| crystal | space group | theory | excess of the least direct gap over the band gap by DD-r2SCANH [eV] |
|---|---|---|---|
| luzonite-type In3GaAs4 | P-43m | DD-r2SCANH with spin-orbit coupling | 0.00 |
| TiGeO4 | P2/c | DD-r2SCANH with spin-orbit coupling | 0.30 |